Lu2Pd2PBiO2 (P4mm) (at the lattice parameters of La2Pd2PBiO2) was studied in HSE06, where its N(E) within ~0.2 eV of E_F equals 0.470 states/eV per atom.

beta1-Cu3Al (Fm-3m) (+0.75% uniaxial strain along [111]) was studied in EAM (force field), where its atomic volume equals 11.3 Å³ per atom.

Within HSE12s, NiNbSi2 (P4/nmm) is found to have a N(E) within ~0.2 eV of E_F of 0.201 states/eV per atom, an electron spin polarization in an energy window around E_F of -21.27 % and a maximum atom-resolved spin moment of 0.706 μB.

Cu2Ti3 (I4/mmm) (at 2 GPa) was studied in PET-OMAD-S (machine-learned potential), where its frequency of the lowest Γ-point optical mode (negative values denote imaginary frequencies) equals 151.4 cm-1.

Mg2PbSnSe4 (Pmm2) was studied in SCAN+rVV10, where its orientationally averaged effective hole mass (harmonic average) equals 0.303 m_0.

CrTi4 (I4/m) was studied in r2SCAN, where its density equals 5.056 g/cm^3, its mean nearest-neighbour (NN) spacing equals 2.566 Å, its cell parameter a equals 7.188 Å, its lattice constant c equals 3.095 Å and its ⟨d⟩ from the Cr site to its 8 NNs equals 2.566 Å.

LaGdO2 (C2/m) was studied in PBEsol, where its N(E) within ~0.4 eV of E_F equals 0.507 states/eV per atom, its electron spin polarization in an energy window around E_F equals -27.47 % and its maximum atom-resolved spin moment equals 6.787 μB.

CaHN (Pnma) was studied in PBEsol, where its theoretical direct gap E_g,dir equals 2.074 eV.

SrCaO2 (R-3m) was studied in mTASK, where its orientationally averaged effective hole mass (harmonic average) equals 0.987 m_0.

Within PBEsol, MgSiO3 (C2/m) is found to have a transverse wave speed c_T in a polycrystalline solid of 5.047 km/s and a Debye temperature derived from elastic moduli of 773.0 K. Experimentally, MgSiO3 (bridgmanite, Pnma) has a transverse speed of sound of 6.69 km/s. Experimentally, MgSiO3 (enstatite, Pbca) has a Debye temperature of 731 K (from elastic constants, from room-temperature mean sound velocity).

Within PBEsol, Au2MgSiSe2Te2 (C2) is found to have an orientationally averaged effective hole mass (harmonic average) of 0.596 m_0, a VRH shear modulus G of 11.10 GPa, an E_Hill of 29.17 GPa, a Poisson's ratio from the Hill-averaged bulk and shear moduli of 0.314 and an aggregate compressional wave velocity V_P of 2.450 km/s.

Within PBEsol, ZrGe5O3 (P31m) is found to have an atomic volume of 14.8 Å³ per atom.